Computed values

RPBE gives a single Mo adatom on the Cu(111) surface whose outermost layer is one-quarter Si (remark: the same calculation in r2SCAN+rVV10 missed its lab check on metal adatoms; functionals disagree on its spin; the added element's arrangement is assumed) an adatom adsorption energy E_ads (gas-phase atom as zero, negative if bound) of -2.294 eV. RPBE predicts that a Sb adatom on Ru(0001) (remark: not checked against measurements) has an adatom adsorption energy E_ads (gas-phase atom as zero, negative if bound) of -3.932 eV. RPBE gives a single Cu atom adsorbed on a pseudomorphic Ag bilayer on Mo(110) (remark: the same calculation in r2SCAN+rVV10 missed its lab check on metal adatoms; the added element's arrangement is assumed) an adatom adsorption energy E_ads (gas-phase atom as zero, negative if bound) of -2.229 eV.